Calculated properties

An In atom (neighbours O at 2.05, 2.11, 2.16, 2.18, 2.24 and 2.36 Å; nearest metal Zn at 2.98 Å; 4.3 Å from the defect) at interstitial H (charge 0; as H on metal; nearest metals Zn at 1.8 Å, Zn at 1.8 Å, Zn at 3.4 Å, Zn at 3.4 Å and Ga at 3.5 Å) in low-density a-InGaZnO$_4$ (ρ = 5.53 g/cm³) was studied in LAK on r2SCAN geometries (remark: a learned potential made the glass; the isotropic part lacks core polarization; this form is never the stable one in HSE06), where its isotropic ¹¹⁵In HFCC equals -21.8 MHz, its smallest-magnitude principal value of the ¹¹⁵In hyperfine tensor equals -18.8 MHz, its ¹¹⁵In hyperfine coupling tensor principal component (intermediate in magnitude) equals -23.0 MHz and its strongest principal hyperfine coupling to the indium-115 nucleus equals -23.5 MHz.
Within LAK on r2SCAN geometries, an In atom (neighbours O at 2.10, 2.11, 2.12, 2.18 and 2.19 Å; nearest metal In at 3.07 Å; 4.87 Å from the defect) at an O vacancy (charge +1; the missing O was bonded to 2 In and 2 Zn; nearest metals In at 2.1 Å, Zn at 2.2 Å, In at 2.3 Å, Zn at 2.5 Å and Zn at 3.5 Å) in amorphous 2:1:1 indium-gallium-zinc oxide (remark: not checked against measurements; a learned potential made the glass; it may ionize in a larger cell; the isotropic part lacks core polarization; this form is never the stable one in HSE06) is found to have an isotropic ¹¹⁵In HFCC of 60.6 MHz, a smallest-magnitude principal value of the ¹¹⁵In hyperfine tensor of 59.0 MHz, a ¹¹⁵In hyperfine coupling tensor principal component (intermediate in magnitude) of 59.1 MHz and a strongest principal hyperfine coupling to the indium-115 nucleus of 63.7 MHz.
An In atom (neighbours O at 2.04, 2.08, 2.19, 2.21 and 2.23 Å; nearest metal Ga at 3.11 Å; 4.12 Å from the defect) at interstitial H (charge 0; as H on metal; nearest metals Zn at 1.7 Å, In at 2.2 Å, In at 2.8 Å, In at 3.0 Å and Ga at 3.2 Å) in amorphous In-Ga-Zn oxide (In:Ga:Zn = 10:1:1) was studied in r2SCAN meta-GGA (remark: a learned potential made the glass; the structure isn't a minimum in HSE06; this method's Ga and In couplings were 30 to 70% too small in two measured radicals; the isotropic part lacks core polarization; this form is never the stable one in HSE06), where its isotropic ¹¹⁵In HFCC equals -87.8 MHz, its smallest-magnitude principal value of the ¹¹⁵In hyperfine tensor equals -81.8 MHz, its ¹¹⁵In hyperfine coupling tensor principal component (intermediate in magnitude) equals -89.6 MHz and its strongest principal hyperfine coupling to the indium-115 nucleus equals -92.0 MHz.
Within HSE06 on r2SCAN geometries, an In atom (neighbours O at 2.14, 2.17, 2.19, 2.19 and 2.20 Å; nearest metal Zn at 3.10 Å; 1.94 Å from the defect) at an O vacancy (charge +1; the missing O was bonded to 1 In, 2 Ga and 1 Zn; nearest metals Ga at 1.8 Å, In at 1.9 Å, Ga at 2.5 Å, Zn at 2.6 Å and Ga at 3.8 Å) in amorphous 1:2:1 indium-gallium-zinc oxide (remark: not checked against measurements; a learned potential made the glass; this method's Ga and In couplings were 30 to 70% too small in two measured radicals; the isotropic part lacks core polarization; this form is never the stable one in HSE06) is found to have an isotropic ¹¹⁵In HFCC of 1049 MHz, a smallest-magnitude principal value of the ¹¹⁵In hyperfine tensor of 1004 MHz, a ¹¹⁵In hyperfine coupling tensor principal component (intermediate in magnitude) of 1005 MHz and a strongest principal hyperfine coupling to the indium-115 nucleus of 1139 MHz.
Within LAK on r2SCAN geometries, an In atom (neighbours O at 2.04, 2.08, 2.08 and 2.14 Å; nearest metal In at 3.24 Å; 4.4 Å from the defect) at an O vacancy (charge +1; the missing O was bonded to 1 In, 1 Ga and 2 Zn; nearest metals In at 1.8 Å, Zn at 2.2 Å, Zn at 2.6 Å, Ga at 3.0 Å and Ga at 3.6 Å) in amorphous 3:1:2 indium-gallium-zinc oxide (remark: not checked against measurements; a learned potential made the glass; the isotropic part lacks core polarization; this form is never the stable one in HSE06) is found to have an isotropic ¹¹⁵In HFCC of 59.9 MHz, a smallest-magnitude principal value of the ¹¹⁵In hyperfine tensor of 57.9 MHz, a ¹¹⁵In hyperfine coupling tensor principal component (intermediate in magnitude) of 58.4 MHz and a strongest principal hyperfine coupling to the indium-115 nucleus of 63.3 MHz.
An In atom (neighbours O at 2.01, 2.11, 2.12, 2.20 and 2.57 Å; H at 2.21 Å; nearest metal In at 3.36 Å; 2.21 Å from the defect) at an O vacancy holding two H (charge +1; as H2; the missing O was bonded to 3 Ga; nearest metals Ga at 1.8 Å, Ga at 2.2 Å, Ga at 2.3 Å, Ga at 3.3 Å and In at 3.4 Å) in amorphous InGaO_x (In/Ga = 1/1) was studied in LAK on r2SCAN geometries (remark: not checked against measurements; a learned potential made the glass; it may ionize in a larger cell; the isotropic part lacks core polarization; this form is never the stable one in HSE06), where its isotropic ¹¹⁵In HFCC equals 1124 MHz, its smallest-magnitude principal value of the ¹¹⁵In hyperfine tensor equals 1086 MHz, its ¹¹⁵In hyperfine coupling tensor principal component (intermediate in magnitude) equals 1090 MHz and its strongest principal hyperfine coupling to the indium-115 nucleus equals 1198 MHz.
Within HSE06 on r2SCAN geometries, an In atom (neighbours O at 2.09, 2.14, 2.14, 2.14, 2.27 and 2.59 Å; nearest metal In at 3.03 Å; 3.8 Å from the defect) at an O vacancy (charge +1; the missing O was bonded to 1 In, 1 Ga and 2 Zn; nearest metals Zn at 1.8 Å, Zn at 2.1 Å, In at 2.1 Å, Ga at 2.4 Å and Zn at 3.5 Å) in amorphous In-Ga-Zn oxide (In:Ga:Zn = 1:1:2) (remark: not checked against measurements; a learned potential made the glass; it may ionize in a larger cell; this method's Ga and In couplings were 30 to 70% too small in two measured radicals; the isotropic part lacks core polarization; this form is never the stable one in HSE06) is found to have an isotropic ¹¹⁵In HFCC of 89.0 MHz, a smallest-magnitude principal value of the ¹¹⁵In hyperfine tensor of 88.0 MHz, a ¹¹⁵In hyperfine coupling tensor principal component (intermediate in magnitude) of 89.0 MHz and a strongest principal hyperfine coupling to the indium-115 nucleus of 91.0 MHz.
An In atom (neighbours O at 2.04, 2.05, 2.06 and 2.07 Å; nearest metal Zn at 3.10 Å; 4.34 Å from the defect) at an O vacancy holding one H (charge 0; as H on metal; the missing O was bonded to 1 In and 3 Zn; nearest metals Zn at 1.9 Å, Zn at 2.0 Å, In at 2.2 Å, Zn at 2.2 Å and Zn at 3.1 Å) in amorphous 5:1:6 indium-gallium-zinc oxide was studied in LAK on r2SCAN geometries (remark: not checked against measurements; a learned potential made the glass; it may ionize in a larger cell; the isotropic part lacks core polarization; this form is never the stable one in HSE06), where its isotropic ¹¹⁵In HFCC equals 242 MHz, its smallest-magnitude principal value of the ¹¹⁵In hyperfine tensor equals 238 MHz, its ¹¹⁵In hyperfine coupling tensor principal component (intermediate in magnitude) equals 238 MHz and its strongest principal hyperfine coupling to the indium-115 nucleus equals 249 MHz.
Within HSE06 on r2SCAN geometries, an In atom (neighbours O at 2.03, 2.06, 2.10 and 2.16 Å; nearest metal Ga at 3.19 Å; 4.99 Å from the defect) at an O vacancy (charge +1; the missing O was bonded to 1 In and 2 Ga; nearest metals In at 1.9 Å, Ga at 1.9 Å, Ga at 2.3 Å, Ga at 3.1 Å and Ga at 3.7 Å) in amorphous InGaO_x (In/Ga = 1/2) (remark: not checked against measurements; a learned potential made the glass; this method's Ga and In couplings were 30 to 70% too small in two measured radicals; the isotropic part lacks core polarization; this form is never the stable one in HSE06) is found to have an isotropic ¹¹⁵In HFCC of 102 MHz, a smallest-magnitude principal value of the ¹¹⁵In hyperfine tensor of 98.0 MHz, a ¹¹⁵In hyperfine coupling tensor principal component (intermediate in magnitude) of 98.0 MHz and a strongest principal hyperfine coupling to the indium-115 nucleus of 111 MHz.
An In atom (neighbours O at 2.03, 2.10, 2.13, 2.21 and 2.32 Å; nearest metal Zn at 2.90 Å; 2.37 Å from the defect) at an O vacancy (charge +1; the missing O was bonded to 1 In and 3 Zn; nearest metals Zn at 2.0 Å, Zn at 2.2 Å, In at 2.4 Å, Zn at 2.8 Å and Zn at 3.4 Å) in amorphous In-Zn oxide (In:Zn = 1:3) was studied in r2SCAN meta-GGA (remark: not checked against measurements; a learned potential made the glass; it may ionize in a larger cell; this method's Ga and In couplings were 30 to 70% too small in two measured radicals; the isotropic part lacks core polarization; this form is never the stable one in HSE06), where its isotropic ¹¹⁵In HFCC equals 120 MHz, its smallest-magnitude principal value of the ¹¹⁵In hyperfine tensor equals 114 MHz, its ¹¹⁵In hyperfine coupling tensor principal component (intermediate in magnitude) equals 115 MHz and its strongest principal hyperfine coupling to the indium-115 nucleus equals 131 MHz.
Within r2SCAN meta-GGA, an In atom (neighbours O at 2.05, 2.12, 2.12, 2.15, 2.19 and 2.61 Å; nearest metal Zn at 3.12 Å; 4.78 Å from the defect) at an O vacancy (charge +1; the missing O was bonded to 2 In and 1 Zn; nearest metals In at 2.0 Å, Zn at 2.1 Å, In at 2.2 Å, Ga at 3.5 Å and In at 3.5 Å) in amorphous 4:2:3 indium-gallium-zinc oxide (remark: not checked against measurements; a learned potential made the glass; it may ionize in a larger cell; this method's Ga and In couplings were 30 to 70% too small in two measured radicals; the isotropic part lacks core polarization; this form is never the stable one in HSE06) is found to have an isotropic ¹¹⁵In HFCC of 86.7 MHz, a smallest-magnitude principal value of the ¹¹⁵In hyperfine tensor of 85.2 MHz, a ¹¹⁵In hyperfine coupling tensor principal component (intermediate in magnitude) of 85.4 MHz and a strongest principal hyperfine coupling to the indium-115 nucleus of 89.4 MHz.
Within HSE06 on r2SCAN geometries, an In atom (neighbours O at 2.04, 2.14 and 2.17 Å; nearest metal In at 3.27 Å; 1.9 Å from the defect) with the most spin in its sphere at an O vacancy (charge +1; the missing O was bonded to 4 In; nearest metals In at 1.9 Å, In at 2.2 Å, In at 2.2 Å, In at 2.7 Å and In at 4.0 Å) in amorphous In2O3 (remark: not checked against measurements; a learned potential made the glass; it may ionize in a larger cell; this method's Ga and In couplings were 30 to 70% too small in two measured radicals; the isotropic part lacks core polarization; this form is never the stable one in HSE06) is found to have an isotropic ¹¹⁵In HFCC of 3754 MHz, a smallest-magnitude principal value of the ¹¹⁵In hyperfine tensor of 3665 MHz, a ¹¹⁵In hyperfine coupling tensor principal component (intermediate in magnitude) of 3669 MHz and a strongest principal hyperfine coupling to the indium-115 nucleus of 3928 MHz.
An In atom (neighbours O at 2.06, 2.08, 2.18, 2.20 and 2.37 Å; nearest metal Zn at 3.25 Å; 4.43 Å from the defect) at an O vacancy (charge +1; the missing O was bonded to 2 In and 2 Ga; nearest metals Ga at 1.8 Å, Ga at 2.1 Å, In at 2.2 Å, In at 2.5 Å and Zn at 3.3 Å) in amorphous 2:3:1 indium-gallium-zinc oxide was studied in r2SCAN meta-GGA (remark: not checked against measurements; a learned potential made the glass; this method's Ga and In couplings were 30 to 70% too small in two measured radicals; the isotropic part lacks core polarization; this form is never the stable one in HSE06), where its isotropic ¹¹⁵In HFCC equals 133 MHz, its smallest-magnitude principal value of the ¹¹⁵In hyperfine tensor equals 129 MHz, its ¹¹⁵In hyperfine coupling tensor principal component (intermediate in magnitude) equals 130 MHz and its strongest principal hyperfine coupling to the indium-115 nucleus equals 141 MHz.
An In atom (neighbours O at 2.10, 2.18, 2.20 and 2.21 Å; nearest metal In at 3.09 Å; 1.87 Å from the defect) with the most spin in its sphere at an O vacancy (charge +1; the missing O was bonded to 3 In; nearest metals In at 1.9 Å, In at 2.1 Å, In at 2.7 Å, Zn at 3.2 Å and In at 3.6 Å) in amorphous 3:1:1 indium-gallium-zinc oxide was studied in LAK on r2SCAN geometries (remark: not checked against measurements; a learned potential made the glass; the isotropic part lacks core polarization; this form is never the stable one in HSE06), where its isotropic ¹¹⁵In HFCC equals 2044 MHz, its smallest-magnitude principal value of the ¹¹⁵In hyperfine tensor equals 1963 MHz, its ¹¹⁵In hyperfine coupling tensor principal component (intermediate in magnitude) equals 1965 MHz and its strongest principal hyperfine coupling to the indium-115 nucleus equals 2204 MHz.
Within LAK on r2SCAN geometries, an In atom (neighbours O at 2.07, 2.10, 2.13 and 2.13 Å; H at 2.27 Å; nearest metal In at 3.22 Å; 2.27 Å from the defect) at interstitial H (charge 0; as H on metal; nearest metals In at 2.3 Å, Ga at 2.3 Å, In at 2.4 Å, Ga at 2.4 Å and Ga at 2.9 Å) in amorphous 2:2:1 indium-gallium-zinc oxide (remark: a learned potential made the glass; the isotropic part lacks core polarization; this form is never the stable one in HSE06) is found to have an isotropic ¹¹⁵In HFCC of -165 MHz, a smallest-magnitude principal value of the ¹¹⁵In hyperfine tensor of -153 MHz, a ¹¹⁵In hyperfine coupling tensor principal component (intermediate in magnitude) of -169 MHz and a strongest principal hyperfine coupling to the indium-115 nucleus of -173 MHz.
An In atom (neighbours O at 2.09, 2.17, 2.21 and 2.26 Å; nearest metal Zn at 3.01 Å; 2.01 Å from the defect) with the most spin in its sphere at an O vacancy (charge +1; the missing O was bonded to 2 In and 1 Zn; nearest metals In at 2.0 Å, Zn at 2.1 Å, In at 2.2 Å, In at 3.1 Å and In at 3.3 Å) in amorphous InZnO_x (In/Zn = 1/1) was studied in r2SCAN meta-GGA (remark: not checked against measurements; a learned potential made the glass; it may ionize in a larger cell; this method's Ga and In couplings were 30 to 70% too small in two measured radicals; the isotropic part lacks core polarization; this form is never the stable one in HSE06), where its isotropic ¹¹⁵In HFCC equals 3222 MHz, its smallest-magnitude principal value of the ¹¹⁵In hyperfine tensor equals 3137 MHz, its ¹¹⁵In hyperfine coupling tensor principal component (intermediate in magnitude) equals 3140 MHz and its strongest principal hyperfine coupling to the indium-115 nucleus equals 3388 MHz.